Simulation summary

HSE06 hybrid DFT run on La2Cu2O5 (Pbam), Hf substituting for La, 1 in 8 finished: density of states N(E) averaged over approximately EF ± 0.4 eV = 0.199 states/eV per atom
DFT (PBEsol) run on La5Rh2Au (Fmmm), Ag at the Rh position, 1 in 8 finished: density of states N(E) averaged over approximately EF ± 0.4 eV = 1.093 states/eV per atom
HSE12s run on MoPtNi2 (Pnma), Au at the Pt position, 1 in 8 finished: density of states N(E) averaged over approximately EF ± 0.4 eV = 0.520 states/eV per atom
r2SCAN meta-GGA run on Sc3CoIn2 (P4/mmm), neutral Sc vacancy (12-fold site), 24-atom cell (remark: doubtful) finished: density of states N(E) averaged over approximately EF ± 0.4 eV = 0.420 states/eV per atom
optB88-vdW run on PtNb2S4Se2 (C2/m), neutral Nb vacancy, 27-atom cell finished: density of states N(E) averaged over approximately EF ± 0.4 eV = 0.261 states/eV per atom
DFT (PBEsol) run on Sn3Si5Ge8 (R3m), As substituting for Ge (site 5 of 8), 1 in 24 (remark: doubtful: it relaxed to a cell whose proportions differ from the given one's by over 8%) finished: density of states N(E) averaged over approximately EF ± 0.4 eV = 0.154 states/eV per atom
DFT (PBEsol) run on AuInSn (P63mc), Li at the Au position, 1 in 8 finished: density of states N(E) averaged over approximately EF ± 0.4 eV = 0.398 states/eV per atom
HSE06 hybrid DFT run on Ca2YCu9 (C2/m) finished: density of states N(E) averaged over approximately EF ± 0.4 eV = 0.399 states/eV per atom
DFT (PBEsol) run on FePd3 (I4/mmm), Mo at the Fe position, 1 in 8 finished: density of states N(E) averaged over approximately EF ± 0.4 eV = 0.887 states/eV per atom, spin polarisation near the Fermi level = -27.94 %, total spin moment per cell = 26.91 μ_B, highest spin moment of any atom = 3.275 μ_B
BEEF-vdW run on La2IrRhP2O2 (P-4m2) finished: density of states N(E) averaged over approximately EF ± 0.4 eV = 0.462 states/eV per atom
r2SCAN meta-GGA run on ScZr4Ni5Sn5 (R3m), neutral Sn vacancy (site 3 of 5), 45-atom cell (remark: doubtful: the average over energy may be far from the value at the Fermi level itself, and can even change the other way) finished: density of states N(E) averaged over approximately EF ± 0.4 eV = 0.399 states/eV per atom
DFT-LDA run on 1T-TiTe2 (P-3m1) finished: density of states N(E) averaged over approximately EF ± 0.4 eV = 0.552 states/eV per atom
r2SCAN meta-GGA run on ZrTa4C3 (P63/mmc), Sn at the Ta position (6-fold site), 4.17% Sn finished: density of states N(E) averaged over approximately EF ± 0.4 eV = 0.453 states/eV per atom
r2SCAN meta-GGA run on ScAgZnAl (F-43m) finished: density of states N(E) averaged over approximately EF ± 0.4 eV = 0.297 states/eV per atom
r2SCAN meta-GGA run on TaCu2Al (P4mm) finished: density of states N(E) averaged over approximately EF ± 0.4 eV = 0.356 states/eV per atom
HSE06 hybrid DFT run on LaAg4Zn8 (C2/m), neutral Zn interstitial, 26-atom cell finished: density of states N(E) averaged over approximately EF ± 0.4 eV = 0.308 states/eV per atom
vdW-DF2 run on AgCu5P (P4/mmm), O substituting for P, 1 in 4 finished: density of states N(E) averaged over approximately EF ± 0.4 eV = 0.334 states/eV per atom
r2SCAN meta-GGA run on InGaS2 (I4/mcm), neutral Ga vacancy, 32-atom cell finished: density of states N(E) averaged over approximately EF ± 0.4 eV = 0.317 states/eV per atom
HSE06 hybrid DFT run on HfNi4Al3 (P4/mmm), Cd at the Al position (site 3 of 3), 1 in 12 finished: density of states N(E) averaged over approximately EF ± 0.4 eV = 0.379 states/eV per atom
GAM run on La8As2PNS3 (C2/m) finished: density of states N(E) averaged over approximately EF ± 0.4 eV = 1.131 states/eV per atom, excess enthalpy over a mechanical mixture of R-3m La8P3NS3 and R-3m La8As3NS3 = 2.844 meV atom⁻¹
HSE06 hybrid DFT run on Mg2Sc2Ag3Zn (P-4m2) finished: density of states N(E) averaged over approximately EF ± 0.4 eV = 0.478 states/eV per atom
DFT-LDA run on WC-type MoN, Sb at the Mo position, 25% Sb finished: density of states N(E) averaged over approximately EF ± 0.4 eV = 0.448 states/eV per atom
r2SCAN meta-GGA run on bcc V finished: density of states N(E) averaged over approximately EF ± 0.4 eV = 1.593 states/eV per atom
r2SCAN meta-GGA run on Sr2Ir4SnSb3 (C222), Ge at the Sb position (5-fold site), 1 in 9 finished: density of states N(E) averaged over approximately EF ± 0.4 eV = 0.505 states/eV per atom
DFT (PBEsol) run on PdTeI2, S at the I position (2-fold site) in a sheet, 6.25% S finished: density of states N(E) averaged over approximately EF ± 0.4 eV = 0.355 states/eV per atom
GAM run on Ti5Se4 (I4/m), Li at the Ti position (12-fold site), 6.67% Li finished: density of states N(E) averaged over approximately EF ± 0.4 eV = 0.721 states/eV per atom
AM05 run on Heusler LiNi2Ge (Fm-3m) finished: density of states N(E) averaged over approximately EF ± 0.4 eV = 0.583 states/eV per atom
DFT-LDA run on La3AgAl3Ge2 (P31m), neutral Ge-on-Al antisite, 27-atom cell finished: density of states N(E) averaged over approximately EF ± 0.4 eV = 0.415 states/eV per atom
HSE12s run on V6RhCu (Pm-3) finished: density of states N(E) averaged over approximately EF ± 0.4 eV = 0.757 states/eV per atom
r2SCAN meta-GGA run on Au5Cu7 (C2/m), neutral Au vacancy (next to 5 Au and 7 Cu), 36-atom cell finished: density of states N(E) averaged over approximately EF ± 0.4 eV = 0.291 states/eV per atom
DFT-LDA run on Y4BiTe3 (Cmmm) finished: density of states N(E) averaged over approximately EF ± 0.4 eV = 0.536 states/eV per atom
HSE06 hybrid DFT run on Ta2AgCuAl2 (Pm), W at the Ta position (next to 2 Ag, 7 Al, 3 Cu and 4 Ta), 1 in 12 (remark: doubtful: the average over energy may be far from the value at the Fermi level itself, and can even change the other way) finished: density of states N(E) averaged over approximately EF ± 0.4 eV = 0.378 states/eV per atom